First-principles data

Compound & Symmetry & System & Theory & Remark & Result & experimental value \\
\hline
monoclinic VSn2Se6 (vanadium tin selenide) & C2/m & - & HSE06+D3(BJ) & - & net magnetic moment μ 0.12 μB/atom & - \\
ScZrIn & I4mm & - & MACE-MPA-0 (machine-learned potential) & doubtful: it relaxed to a cell whose proportions differ from the given one's by over 8% & bulk modulus 78 GPa & - \\
tetragonal YCoSb2 (yttrium cobalt antimonide) & P4/nmm & neutral yttrium vacancy, 32-atom cell, from the pure elements & BEEF-vdW & doubtful: it includes the strain energy of another functional's geometry & E_f 3.14 eV & - \\
corundum-type In2O3 & R-3c & vanadium at the indium position, 1 in 16 & HSE06 & - & calculated widest gap in the density of states around EF 1.464 eV; calculated highest occupied to lowest unoccupied eigenvalue gap 1.462 eV; total spin magnetic moment of the cell 2 μB; maximum spin magnetic moment on a single atom 1.686 μB & undoped In2O3 (corundum type, R-3c): band gap = 3.0 eV (approximate) \\
GaAlSe3 (gallium aluminum selenide) & - & neutral selenium vacancy (next to 2 Al and 1 Ga) in a sheet, 60-atom cell, from the pure elements & r2SCAN & - & E_f 2.65 eV & - \\
tetragonal Sc-Zr-Zn compound ScZr2Zn5 & I4/mmm & - & BEEF-vdW & - & density of electronic states g(E) within roughly 0.2 eV on either side of the Fermi level 0.507 states/eV per atom & - \\
monoclinic Co3NiP4 (cobalt nickel phosphide) & Pm & neutral nickel vacancy, 32-atom cell & HISS & - & density of electronic states g(E) within roughly 0.4 eV on either side of the Fermi level 0.285 states/eV per atom & - \\
FeCo3Ni8 & P-31m & - & PBEsol+SOC & - & net magnetic moment μ 1.04 μB/atom & - \\
monoclinic Hf3S5Se5Ti2 & Cm & two-dimensional (2D) nanosheet, 2 layers & rVV10 & - & ionisation energy 5.67 eV & - \\
orthorhombic HfTa2C2 (hafnium tantalum carbide) & Immm & (010) face, 8.6 Å film & LDA & - & density of electronic states g(E) within roughly 0.2 eV on either side of the Fermi level 0.369 states/eV per atom & - \\
rhombohedral Sc-Ir-Ag compound Sc4Ir3Ag & R-3m & (11-20) face, 4.6 Å film & HSE06 & - & calculated Eg 0.00 eV & - \\
tetragonal VW2B2 (vanadium tungsten boride) & P4/mbm & hafnium at the vanadium position, 1 in 6 & optB88-vdW & - & density of electronic states g(E) within roughly 0.4 eV on either side of the Fermi level 0.457 states/eV per atom & - \\
MgNiO3 & Pnma & (100) surface, 7.7 Å film & PBEsol+DMFT & - & calculated Eg 0.00 eV & - \\
BaMgZn2Ga2 & P-3m1 & neutral Ba vacancy, 24-atom cell, from the pure elements & HSE06 & doubtful: it includes the strain energy of another functional's geometry & E_f 2.76 eV & - \\
SrZn2 & P6/mmm & (11-20) surface, 11.1 Å film & r2SCAN & - & work function 3.05 eV & - \\
cubic Co5Se8 (cobalt selenide) & F-43m & (001) face, 4.8 Å film & PBEsol & - & work function 4.93 eV & - \\
triclinic CsVS3 (cesium vanadium sulfide) & P-1 & (100) face, 10.3 Å film & PBEsol+DMFT & - & largest long-lived d-shell local moment in the paramagnetic state 0.891 μB; largest equal-time local magnetic moment of any d shell 1.921 μB & - \\
FeCr2Se4 & C2/m & (110) surface, 13.6 Å film & LDA & - & work function 5.00 eV & - \\
orthorhombic CaPtSb (calcium platinum antimonide) & Pnma & bismuth at the antimony position, 1 in 8 & PBEsol & - & density of electronic states g(E) within roughly 0.4 eV on either side of the Fermi level 0.384 states/eV per atom & - \\
tetragonal Ti-Ag-Al compound Ti2AgAl5 & P4/mmm & germanium at the aluminum position (next to 8 Al and 4 Ti), 1 in 20 & r2SCAN & - & density of electronic states g(E) within roughly 0.4 eV on either side of the Fermi level 0.426 states/eV per atom & - \\
monoclinic InNbO4 (indium niobium oxide) & P2/c & copper at the indium position, 12.5% Cu & HSE06 & - & calculated widest gap in the density of states around EF 2.491 eV; calculated highest occupied to lowest unoccupied eigenvalue gap 2.072 eV; total spin magnetic moment of the cell 2 μB; maximum spin magnetic moment on a single atom 1.119 μB & - \\
rhombohedral SnZrO3 (tin zirconium oxide) & R-3 & two-dimensional (2D) nanosheet, 2 layers & TASK & - & calculated direct gap Eg,dir 4.184 eV & - \\
rhombohedral NiGaO3 (nickel gallium oxide) & R-3 & (100) face, 8.2 Å film & HSE03 & - & EA 7.24 eV & - \\
tetragonal Ba2Mg4Sn3Sb (barium magnesium tin antimonide) & P-4m2 & neutral interstitial barium, 30-atom cell, from the pure elements & PBEsol & - & E_f 2.63 eV & - \\
hexagonal Ba-Au-In compound BaAu4In6 & P-6m2 & neutral gold-on-indium antisite (11-fold site), 33-atom cell, from the pure elements & HSE06 & doubtful: it includes the strain energy of another functional's geometry & E_f 0.13 eV & - \\
MgLuAlO4 & R3m & - & r²SCAN+D3(BJ) & - & electron band mass 0.39 mₑ & - \\
cubic Ir4Li3NaSn4Ti4 & P-43m & - & LDA & - & electron band mass 0.79 mₑ & - \\
orthorhombic ordered In0.5Ga0.5Se & Pmm2 & two-dimensional (2D) nanosheet, 1 layer & r²SCAN+D3(BJ) & - & formation enthalpy -0.60 eV atom⁻¹ & - \\
tetragonal Ba2YFe3O8 (barium yttrium iron oxide) & P4/mmm & fluorine at the oxygen position (site 3 of 3), 6.25% F & r2SCAN & not the ground state & a-axis length 3.916 angstrom; length of lattice vector c 12.10 angstrom; average bond length at the dopant site (2 nearest neighbors) 2.152 angstrom; volumetric strain based on volume per atom 1.737 % & - \\
CrRh5 & Cmmm & - & SevenNet-l3i5 (machine-learned potential) & - & bulk modulus 260 GPa & - \\
stannite Cu2ZnGeSe4 & I-42m & Sb substituting for Zn, 1 in 4 & PBEsol & - & calculated highest occupied to lowest unoccupied eigenvalue gap 0.000 eV & - \\
Ti-Mo-Al compound Ti2MoAl & - & (110)-cut slab, about 14 Å thick & r2SCAN & - & density of electronic states g(E) within roughly 0.2 eV on either side of the Fermi level 0.872 states/eV per atom & - \\